Computed values

According to r2SCAN molecular dynamics, one impact of a neutral 25 eV Xe atom on bare monoclinic HfO2(-111) (incident along the normal, aimed at a point 0.1 Å from the highest Hf atom, on a line that passes 1.69 Å from O at the top and 0.10 Å from Hf 0.9 Å below the top, slab at 0 K, at the moment of the greatest force on the projectile) (remark: one trajectory, not a mean) has a force acting on the projectile of 50.6 eV/Å, a distance between the projectile and the nearest Hf atom of 1.89 Å and a projectile depth d below the host's uppermost atom (d < 0 above it) of -0.85 Å.

At the r2SCAN molecular dynamics level, one impact of a neutral 35 eV Ar atom on clean Si(100)-p(2×2) with buckled dimers (normally incident, offset 0.1 Å from the centre of the widest interatomic gap at the top, straight-line path 2.00 Å from one Si 1.4 Å below the top and 0.10 Å from a second Si 2.7 Å below the top, Ts = 0 K, at maximum projectile force) (remark: one trajectory, not a mean) shows a force acting on the projectile of 44.8 eV/Å, a distance between the projectile and the nearest Si atom of 1.48 Å and an Ek(projectile) of 9.84 eV.